Task: estimate the DFT-r2SCAN result for LiCm(CO3)2 in C2/c, monoclinic.
Answer: site moments (Cm) 6.54 μB

Task: estimate the r2SCAN+U result for Cr7(PO4)6 in P-1.
Answer: electron mass (at 19° from [111]) 3.5 m_e and electron mass (at 11° from [1−1−1]) 6.0 m_e

Task: estimate the DFT-r2SCAN result for Y4Ta2In3C3 in C2/c.
Answer: energy of formation -0.59 eV per atom

Q: What does DFT-r2SCAN give for TmV6Sn6 in P6/mmm?
A: The permittivity at 633 nm (ε1) is 2.7 and the permittivity at 633 nm (ε2) is 17.

Task: estimate the r2SCAN+rVV10 result for RuNaH2Cl8 in C2/m, monoclinic.
Answer: energy of formation -0.92 eV per atom

Task: estimate the r2SCAN+U+rVV10 result for MnTl5Br8 in C2, monoclinic.
Answer: mean Bader charge (Tl) 0.73 e, mean Bader charge (Mn) 1.35 e and mean Bader charge (Br) -0.62 e

Task: estimate the DFT-HSE06 result for Cs2AgLaI6 in P-3m1.
Answer: theoretical least direct gap 3.44 eV, theoretical band gap with spin-orbit coupling 3.24 eV and theoretical least direct gap with spin-orbit coupling 3.29 eV

Q: What does DFT-r2SCAN give for ZnLaAsN in P6_3mc, hexagonal?
A: The magnetisation is 0.053 T and the spin polarisation at Fermi level is -40 %.

Q: What does DFT-r2SCAN give for Mg2Zn2Al in P4/mbm?
A: The unscreened plasma energy of free electrons is 7.71 eV, the least unscreened plasma energy over polarisations is 7.26 eV, the lowest plasmon is 2.04 eV, the width of clear window above plasmon is 0.00 eV, the plasmonic quality −ε1/ε2 at 633 nm is 1.7 and the sunlight absorbed by an opaque piece is 18 %.

Q: What does r2SCAN+rVV10 give for La4NSe2S in P2/m?
A: The permittivity at 633 nm (ε1) is -0.89 and the permittivity at 633 nm (ε2) is 2.3.

Task: estimate the DFT-r2SCAN result for ThZrGe2O8 in I-4m2.
Answer: electrons per atom (filled shells, Ge 4s) 0.5, band centre from the valence band top (filled shells, Ge 4s) -6.79 eV, electrons per atom (filled shells, Ge 4p) 0.9, band centre from the valence band top (filled shells, Ge 4p) -3.85 eV, electrons per atom (filled shells, O 2p) 4.9 and band centre from the valence band top (filled shells, O 2p) -2.16 eV

Task: estimate the DFT-r2SCAN result for ZnZrMg2 in Pmma, orthorhombic.
Answer: energy of formation -0.09 eV per atom

Q: What does r2SCAN+U give for PuIn2NiO8 in C2/m, monoclinic?
A: The nearest neighbours (Ni–O) is 1.87 Å, the nearest neighbours (Pu–O) is 1.87 Å and the nearest neighbours (In–O) is 2.09 Å.

Q: What does r2SCAN+rVV10 shifted to the HSE06 gap give for CdMg2TeSe2 in Cmc2_1, orthorhombic?
A: The refractive index at long wavelengths is 2.29, the electronic permittivity is 5.24, the refractive index at 589 nm is 2.43, the birefringence at long wavelengths is 0.015, the birefringence at 589 nm is 0.021 and the Abbe number is 11.

Q: What does GW (G₀W₀@r2SCAN) give for Sr4CrMoO8 in C2/m?
A: The theoretical band gap is 1.64 eV.

Q: What does r2SCAN+rVV10 shifted to the HSE06 gap give for PaCe3K3S8 in R-3m, rhombohedral?
A: The theoretical onset above band gap is 0.09 eV, the onset of direct absorption at 10 per μm is 4.54 eV, the direct absorption at 589 nm is 6.2 per μm and the efficiency of an ideal solar cell 0.5 μm thick by direct absorption is 23.0 %.